Calculated properties

Within r²SCAN, orthorhombic MoPd5 (Cmmm) is found to have a density of states within about 0.2 eV of the Fermi energy of 0.802 states/eV per atom.

Within PET-MAD-S 1.6 (machine-learned potential), tetragonal MgZrN2 (I4_1/amd) is found to have an incompressibility of 187 GPa.

tetragonal ordered In0.75Ga0.25Sb (P4/mmm) was studied in PET-MAD-S 1.6 (machine-learned potential), where its elastic stiffness constant C44 equals 15.45 GPa, its Poisson's ratio (Hill) equals 0.291, its aggregate compressional wave velocity VP equals 3.546 km/s, its transverse wave speed cT in a polycrystalline solid equals 1.925 km/s and its θD from the mean sound velocity equals 213.1 K.

orthorhombic TiNAt (Pmmn) was studied in rev-vdW-DF2, where its Hill shear modulus equals 30.14 GPa, its Hill-averaged Young's modulus equals 73.71 GPa and its Poisson's ratio (Hill) equals 0.223.

Within GGA-PBEsol, hexagonal IrNi5 (P-62m) (remark: doubtful) is found to have a magnetocrystalline anisotropy K per atom (K > 0 for an easy axis) of 0.392 meV per atom, a Ku of 5.647 MJ/m³ and an orbital moment m_orb of the most strongly magnetic element of -0.006 μB.

Within r²SCAN, Rh2Pd3 (R-3m) (at 4 GPa) is found to have a unit-cell parameter a of 2.724 angstrom, a unit-cell parameter c of 33.21 angstrom, a mass density of 12.25 g cm⁻³ and an average distance from each atom to its closest neighbor of 2.680 angstrom.

Within r²SCAN, tetragonal Mn3Pt (P-4m2) ((100) in-plane biaxial strain of +4.5%, no out-of-plane cell relaxation) is found to have a magnetization M of 0.00 μB per atom.

Within GGA-PBEsol, hexagonal La3CuZrS7 (P6_3) ((10-10) biaxial strain, ε = -1.2%) is found to have a cell volume per atom of 22.6 A^3/atom.